Computed values

* Mo2ReSSe5 (space group Cm), ε_biax = -2.4% in the (001) plane, all other strains zero: r2SCAN+D3(BJ) (remark: doubtful: two programs disagree under rVV10) strain energy per atom 12.78 meV atom⁻¹
* HgZn3Se2Te2 (space group P3m1), under uniaxial strain of -1.5% in the [11-20] direction: PBEsol strain energy per atom 0.941 meV atom⁻¹, σ_uniaxial (tensile > 0) -0.804 GPa
* Mg3Zn2Se2Te3 (space group R3m), +3% equibiaxial strain in (10-10): PET-MAD-S 1.6 (machine-learned potential) strain energy per atom 12.06 meV atom⁻¹, mean in-plane stress (negative in compression) 2.176 GPa
* NaBrF2 (space group P63/mmc), under uniaxial strain of -0.5% in the [0001] direction: PBEsol strain energy per atom 0.077 meV atom⁻¹, σ_uniaxial (tensile > 0) -0.265 GPa